DFT results

Calculations on one H2 molecule in amorphous phase of MgAl2O4 (at one cell's bottleneck, in a ring of 4 Al, 1 Mg and 5 O atoms, centred 1.55 Å from the nearest atom of the undisturbed glass, closest contact H to O 1.89 Å) with rev-vdW-DF2 on r2SCAN+rVV10 geometries (remark: not checked against measurements; a learned potential made the glass) yield an overall permeation barrier along the optimal minimum-energy path (MEP) through the glass, referenced to the isolated gas species of 1.83 eV and an activation energy for diffusion, from the most stable site to the top of the easiest path through the glass of 1.82 eV.

With rev-vdW-DF2 on r2SCAN+rVV10 geometries, we obtain for one N2 molecule in amorphous phase of Na2Si2O5 (at one cell's bottleneck, in a ring of 2 Na, 3 Si and 5 O atoms, centred 1.27 Å from the nearest atom of the undisturbed glass, closest contact N to Na 2.46 Å) (remark: not checked against measurements; a learned potential made the glass; bonds of the glass change; a lower path may be missing) an overall permeation barrier along the optimal minimum-energy path (MEP) through the glass, referenced to the isolated gas species of 1.53 eV and an activation energy for diffusion, from the most stable site to the top of the easiest path through the glass of 1.12 eV.

Calculations on one triplet O2 molecule in amorphous phase of ZrO2 (at the migration bottleneck of one glass model, centred 0.95 Å from the nearest atom before gas insertion, tightest contact 2.18 Å from guest O to host Zr) with r2SCAN on r2SCAN+rVV10 geometries (remark: not checked against measurements; a learned potential made the glass; bonds of the glass change; the search can miss sites where the gas takes an electron or reacts; for the intact gas, which may also react with the glass; the gas reacts beyond the saddle; a structure isn't fully relaxed; the gas is partly an ion, which semilocal DFT favours; some of the gas's spin passes to the glass; the top is approximate, as no saddle converged) yield an overall permeation barrier along the optimal minimum-energy path (MEP) through the glass, referenced to the isolated gas species of 3.41 eV and an activation energy for diffusion, from the most stable site to the top of the easiest path through the glass of 2.28 eV.

With rev-vdW-DF2 on r2SCAN+rVV10 geometries, we obtain for one Ar atom in amorphous phase of La2Si2O7 (at one cell's bottleneck, in a ring of 2 La, 2 Si and 4 O atoms, centred 1.89 Å from the nearest atom of the undisturbed glass, closest contact Ar to O 2.49 Å) (remark: not checked against measurements; a learned potential made the glass; bonds of the glass change) an overall permeation barrier along the optimal minimum-energy path (MEP) through the glass, referenced to the isolated gas species of 2.86 eV and an activation energy for diffusion, from the most stable site to the top of the easiest path through the glass of 2.41 eV.

With PBE0-D3(BJ) on r2SCAN+rVV10 geometries, we obtain for one Ar atom in Si44O66 model of amorphous SiOₓ with x = 1.5 (at one cell's bottleneck, in a ring of 7 Si and 5 O atoms, centred 1.96 Å from the nearest atom of the undisturbed glass, closest contact Ar to O 2.54 Å) (remark: not checked against measurements; the glass is a bond-switching model) an overall permeation barrier along the optimal minimum-energy path (MEP) through the glass, referenced to the isolated gas species of 1.72 eV and an activation energy for diffusion, from the most stable site to the top of the easiest path through the glass of 1.93 eV.

With PBE0-D3(BJ) on r2SCAN+rVV10 geometries, we obtain for one H2O molecule in borosilicate glass with an atomic ratio B:Si = 4:15 (modeled as Si30B8O72) (remark: not checked against measurements; the glass is a bond-switching model; in some cells what the saddle joins is unconfirmed, or the barrier is only a lower bound for its path, or a lower path may be missing) a median permeation barrier over 5 cells (highest point on the lowest-barrier path through the glass, relative to the free gas) of 0.25 eV and a median diffusion barrier over 5 cells (highest point on the lowest-barrier path through the glass, relative to the lowest-energy site) of 0.97 eV.

With r2SCAN+rVV10, we obtain for one H2 molecule in amorphous Hf2Si2O5N2 (at one cell's bottleneck, in a ring of 3 Hf, 2 Si, 1 N and 4 O atoms, centred 1.57 Å from the nearest atom of the undisturbed glass, closest contact H to O 1.69 Å) (remark: not checked against measurements; a learned potential made the glass; bonds of the glass change) an overall permeation barrier along the optimal minimum-energy path (MEP) through the glass, referenced to the isolated gas species of 1.67 eV, an activation energy for diffusion, from the most stable site to the top of the easiest path through the glass of 1.96 eV and a ΔZPE (permeation barrier) of 0.20 eV.

Calculations on one N2 molecule in amorphous phase of LaAlO3 (at one cell's bottleneck, in a ring of 2 Al, 2 La and 4 O atoms, centred 1.54 Å from the nearest atom of the undisturbed glass, closest contact N to O 2.32 Å) with rev-vdW-DF2 on r2SCAN+rVV10 geometries (remark: not checked against measurements; a learned potential made the glass; bonds of the glass change; a lower path may be missing) yield an overall permeation barrier along the optimal minimum-energy path (MEP) through the glass, referenced to the isolated gas species of 3.13 eV and an activation energy for diffusion, from the most stable site to the top of the easiest path through the glass of 2.39 eV.

Calculations on one NO molecule in SiBCN (amorphous, 8 at% H, model formula Si28B24N54C8H10) (at one cell's bottleneck, in a ring of 5 Si, 2 B and 7 N atoms, centred 1.27 Å from the nearest atom of the undisturbed glass, closest contact N to H 2.08 Å) with r2SCAN on r2SCAN+rVV10 geometries (remark: not checked against measurements; the glass is a bond-switching model; the search can miss sites where the gas takes an electron or reacts; for the intact gas, which may also react with the glass) yield an overall permeation barrier along the optimal minimum-energy path (MEP) through the glass, referenced to the isolated gas species of 1.01 eV.

Calculations on one HF molecule in amorphous GeSe2 (at one cell's bottleneck, in a ring of 10 Ge and 10 Se atoms, centred 2.55 Å from the nearest atom of the undisturbed glass, closest contact H to Se 2.11 Å) with r2SCAN on r2SCAN+rVV10 geometries (remark: not checked against measurements; a learned potential made the glass) yield an overall permeation barrier along the optimal minimum-energy path (MEP) through the glass, referenced to the isolated gas species of 0.12 eV and an activation energy for diffusion, from the most stable site to the top of the easiest path through the glass of 0.44 eV.

With rev-vdW-DF2 on r2SCAN+rVV10 geometries, we obtain for one Ar atom in silicon (amorphous, hydrogenated, 10 at.% H, cell formula H12Si108) (at one cell's bottleneck, in a ring of 11 Si atoms, centred 2.18 Å from the nearest atom of the undisturbed glass, closest contact Ar to Si 2.61 Å) (remark: not checked against measurements; a learned potential made the glass) an overall permeation barrier along the optimal minimum-energy path (MEP) through the glass, referenced to the isolated gas species of 4.86 eV and an activation energy for diffusion, from the most stable site to the top of the easiest path through the glass of 4.75 eV.

Calculations on one He atom in amorphous SnO2 (at one cell's bottleneck, in a ring of 4 Sn and 4 O atoms, centred 1.56 Å from the nearest atom of the undisturbed glass, closest contacts He to O 1.96 Å and He to O 1.98 Å) with rev-vdW-DF2 on r2SCAN+rVV10 geometries (remark: not checked against measurements; a learned potential made the glass) yield an overall permeation barrier along the optimal minimum-energy path (MEP) through the glass, referenced to the isolated gas species of 1.91 eV and an activation energy for diffusion, from the most stable site to the top of the easiest path through the glass of 1.43 eV.